Calculations on interstitial F in Mg3CdTe4 (P-43m) (an ordered alloy) with r²SCAN+rVV10 with HSE06 band edges + a polaron self-interaction correction (remark: a lower state may be missing; a charge may not be stable) yield a ZPL energy for electron capture by the 0 charge state of 2.25 eV, a structural relaxation energy after a defect of charge 0 captures an electron of 0.34 eV, a mean phonon energy of the q → q − 1 electron-capture transition with q = 0 of 25 meV, a Huang–Rhys factor (lower bound) for electron capture in the 0 charge state of 13.5, a classical ΔE$_{b}$ for nonradiative electron capture at charge 0 of 2.66 eV and an emission bandwidth at room temperature for electron capture by a center of charge 0 of 0.33 eV.

With LAK on r²SCAN geometries, we obtain for an O atom (bonded to 3 In; 3.71 Å from the defect) at interstitial H (charge -1; as H on metal; nearest metals Ga at 1.6 Å, Ga at 2.3 Å, Ga at 2.4 Å, Ga at 2.9 Å and In at 3.2 Å) in amorphous In-Ga mixed oxide with a molar In-to-Ga ratio of 1:5 (remark: such values missed their lab check; a learned potential made the glass; usually not the lowest form at this charge) a C_Q (e²qQ/h) of ¹⁷O of 3.84 MHz.

With HSE06+D3(BJ), we obtain for the oxygen vacancy near the interface between amorphous Al$_{2}$O$_{3}$ and SnO(001) (6.1 Å from interface 2 in a-Al$_{2}$O$_{3}$, coordinated by 3 Al) (remark: one site in one model; one charge is only metastable; a lower structure may be missing; this method missed its lab check) a (+2/+1) charge transition level above the VBM of SnO of 1.17 eV, a (+2/+1) charge transition level below the CBM of SnO of -0.93 eV, a +2/+1 CTL referenced to the VBM of amorphous Al$_{2}$O$_{3}$ of 4.53 eV and an E$_{C}$ − E$_{t}$ (+2/+1, a-Al$_{2}$O$_{3}$) of 0.90 eV.

With transition-state theory with Eckart tunneling on r²SCAN-D4//ωB97X-D3(BJ), we obtain for the gas-phase ligand-exchange reaction PtHCl(CO)$_{2}$ + SiH$_{4}$ → PtH$_{2}$(CO)$_{2}$ + SiH$_{3}$Cl (remark: not checked against measurements) a log₁₀ of the rate coefficient in cm³ molecule⁻¹ s⁻¹ at 100 °C in the high-pressure limit of -23.5, a log₁₀ of the rate coefficient in cm³ molecule⁻¹ s⁻¹ at 200 °C in the high-pressure limit of -21.2, a log₁₀ of the rate coefficient in cm³ molecule⁻¹ s⁻¹ at 300 °C in the high-pressure limit of -19.8 and a log₁₀ of the rate coefficient in cm³ molecule⁻¹ s⁻¹ at 400 °C in the high-pressure limit of -18.8.

Calculations on an O atom (neighbours In at 2.08 Å (which has 6 O), In at 2.10 Å (5 O), In at 2.14 Å (5 O); 2.88 Å from the defect) at an O vacancy (charge 0; the missing O was bonded to 3 In; nearest metals In at 1.6 Å, In at 2.0 Å, In at 2.3 Å, In at 3.6 Å and In at 3.6 Å) in amorphous In-Zn mixed oxide with a molar In-to-Zn ratio of 2:1 (broadening = 1 eV, energy calibrated to expt. ZnO peak) with r²SCAN with half a core hole (remark: such values missed their lab check; a learned potential made the glass; it may ionize in a larger cell) yield a photon energy at which the O K-edge absorption cross section first reaches 0.25 Mb of 530.62 eV, an O K-edge XAS intensity-weighted average energy (IWAE, 528–548 eV) of 538.13 eV, a position of the 1st of 4 absorption peaks at the O K edge of 532.6 eV, an absorption peak position E$_{peak}$ at the O K edge (peak 2 of 4) of 536.0 eV, an O K-edge XANES peak position (peak 3 of 4) of 538.7 eV and an oxygen K-edge absorption peak energy (4th of 4 peaks) of 542.0 eV.

Calculations on the reaction AlH3(N(CH3)3)* → AlH3* + N(CH3)3* on Al-terminated Al3Ti(110) precovered with 3.6 CH3CH(CH3)O per nm² (slab cell with a surface area of 1.4 nm²) with harmonic transition-state theory on RPBE//rev-vdW-DF2 (remark: the layer rearranges into a higher form than its reference, and a lower one may exist; the barrier may be far too high, as the top wasn't joined to the reactant; no saddle, as the path falls straight to the products; may be too fast, as any rise to the separated fragments isn't counted; the reactant is unbound in this method, so this means little) yield a log10(k$_{1}$/s⁻¹), forward step, T = 200 °C of 11.8, a log10(k$_{1}$/s⁻¹), forward step, T = 300 °C of 12.0 and a log10(k$_{1}$/s⁻¹), forward step, T = 400 °C of 12.2.

With r2SCAN, we obtain for a silicon dopant on an aluminum site (Si$_{Al}$) in α-alumina (R-3c, no. 167) (total magnetization (μB): 1 for q = -2, 0 for q = -3) (remark: one charge would lose its carrier to a band; from an extrapolated curve; such values missed their lab check) an E(q = -3, R$_{eq}$ of q = -2) − E(q = -3, R$_{eq}$ of q = -3) of 1.50 eV.

With ωB97M-V//ωB97X-D3(BJ), we obtain for the gas-phase dissociation Mn(iPr-amd)2 → Mn(iPr-amd) + iPr-amd (iPr-amd: N,N'-diisopropylacetamidinato) (remark: not checked against measurements) a D_0 of 4.20 eV.

With optB88-vdW on rev-vdW-DF2 geometries, we obtain for an ordered monolayer of the carboxylic acid C12H25NO2 (R-COOH → RCOO* + H*, R = 11-aminoundecyl, H* on a surface anion) on clean monoclinic HfO$_{2}$(001) (molecular coverage 3.79 nm⁻², 1 per periodic cell) (remark: not checked against measurements; the surface may rebuild to a lower form; includes a rearrangement of the surface) a reaction energy per molecule relative to the uncoated surface and gas-phase molecules (negative = favorable) of -3.85 eV.

Calculations on an O atom (bonded to 2 In and 1 Ga; to 2 In and 2 Ga without the defect; 1.54 Å from the defect) at interstitial H (charge -1; as a hydroxyl; nearest metals Ga at 2.3 Å, In at 2.4 Å, Ga at 2.6 Å, In at 2.6 Å and In at 3.4 Å) in amorphous In-Ga mixed oxide with a molar In-to-Ga ratio of 3:1 with HSE06 on r²SCAN geometries (remark: such values missed their lab check; a learned potential made the glass; it may ionize in a larger cell; metals trap two of the electrons, and in HSE06 such forms are almost never as stable as charge +1; the sign means little, as η is near 1) yield a C_Q (e²qQ/h) of ¹⁷O of 2.90 MHz.

With PBEsol on r²SCAN geometries, we obtain for vacancy-assisted scandium migration in ruthenium aluminide (RuAl) (Pm-3m, no. 221) (substitutional on the Al site, paired with V_Al) (remark: not checked against measurements; a structure wasn't relaxed in its final electronic state; an upper bound; activation energies built on it missed their lab check) a barrier to long-range 3D migration of 3.37 eV and an energy of the highest solute–vacancy exchange transition state above the lowest-energy solute–vacancy pair of 3.00 eV.

With r²SCAN+rVV10, we obtain for wurtzite-structure AlN containing 16.7 at.% calcium and 16.7 at.% silicon relative to total cations ((0001) thin film, in-plane biaxial strain -3%, one Al$_{32}$Ca$_{8}$Si$_{8}$N$_{48}$ quasirandom supercell, homogeneous ferroelectric switching along the path through the planar h-BN-like configuration) (remark: not checked against measurements) a barrier height for polarization switching of 610.0 meV per formula unit, a ΔE(reversed − initial), same dopant site occupancy of -11.2 meV per formula unit and a half of the polarisation reversal 2P_s along the c-axis of 141.6 μC/cm2.

With B2GP-PLYP-D3(BJ)//ωB97X-D3(BJ), we obtain for the gas-phase dissociative ionization e⁻ + Hf(SiH3)(NMe2)3 → Hf(NMe2)3 + SiH3⁺ + 2 e⁻ (remark: not checked against measurements) a 0 K thermochemical limit for the reaction of 11.20 eV.

With r²SCAN on HSE06 geometries, we obtain for Ge on Zr's site next to Y on Zr's site in monoclinic ZrO2 (P21/c) (charge 0, spin 1/2, about C1 symmetry, nucleus: O with 3 Zr at 2.12 to 2.18 Å and 1 O at 2.20 Å, with the most spin) (remark: a lower, rearranged state exists) a ¹⁷O quadrupole coupling constant of -7.38 MHz and a Voronoi spin population of the atom of 0.503 electrons.

With harmonic transition-state theory on optB88-vdW//rev-vdW-DF2, we obtain for the reaction Co(iPr-dad)2* → Co(CH3CH(CH3)NCHCNCH(CH3)CH3)(iPr-dad)* + H* on Co/Si-terminated CoSi(100) precovered with 5.1 Cl per nm² (1.56 nm² cell, iPr-dad: 1,4-diisopropyl-1,4-diazabutadiene) (remark: the same calculation in rev-vdW-DF2 missed its lab check on clean surfaces' barriers; the barrier may be far too high, as the path may not begin at the reactant's lowest pose; may be too fast, as any rise to the separated fragments isn't counted) a log10(k$_{1}$/s⁻¹), forward step, T = 200 °C of 5.3, a log10(k$_{1}$/s⁻¹), forward step, T = 300 °C of 6.6 and a log10(k$_{1}$/s⁻¹), forward step, T = 400 °C of 7.5.

With binary-encounter-Bethe (BEB) theory on G0W0 levels//ωB97X-D3(BJ), we obtain for gaseous Ru(CO)4(thf) (name: tetracarbonyl(tetrahydrofuran)ruthenium) (remark: not checked against measurements) a ⟨σ$_{ion}$ v⟩ for Maxwellian electrons at kT_e = 2 eV of 1.2e-15 m³/s, a ⟨σ$_{ion}$ v⟩ for Maxwellian electrons at kT_e = 3 eV of 7.2e-15 m³/s, a ⟨σ$_{ion}$ v⟩ for Maxwellian electrons at kT_e = 5 eV of 4e-14 m³/s and a ⟨σ$_{ion}$ v⟩ for Maxwellian electrons at kT_e = 10 eV of 2e-13 m³/s.